formula  space group  functional  energy offset between the first and second valence bands [eV]
Na₂Sr₂US₆  No. 12  r²SCAN+rVV10  0.25
Rb₄Y₃ScS₈  No. 166  r²SCAN+rVV10  0.00
Dy2O3  Ia-3  DFT (r2SCAN)  0.00
CsTlF3  Fm-3m  DFT (r2SCAN)  1.93
Ca3AlSb3  Cmce  r²SCAN+rVV10  0.00
C₁₄H₉BrN₂O₂  No. 4  r²SCAN+rVV10  0.00
Ag₅BiF₈  No. 119  DFT (r2SCAN)  0.14
BaBi₆O₄(AsO₄)₄  No. 2  DFT (r2SCAN)  0.02
(C10H10N2)(C4O4)  P-1  r²SCAN+rVV10  0.49
BaZnSi₃O₈  No. 2  DFT (r2SCAN)  0.00
C₈H₈ClNO₆  No. 2  r²SCAN+rVV10  0.09
LiN₃  No. 12  DFT (r2SCAN)  0.13
MgCdTeSe  R3m  r²SCAN+rVV10  0.00
K₃ClF₂  No. 71  r²SCAN+rVV10  0.22
C₆H₄CdN₆O₈Pb₂  No. 15  r²SCAN+rVV10  0.00
TaI₂Cl₂  No. 71  r²SCAN+rVV10  0.56